Calculated properties

crystal & system & theory & remark & heaped or upright form energy, taken relative to the flat-lying form [eV] \\
\hline
adsorbed indium cluster of 4 atoms on clean TiC(100) & unreacted on the surface & RPBE & the same calculation in r2SCAN+rVV10 missed its lab check & 0.55 \\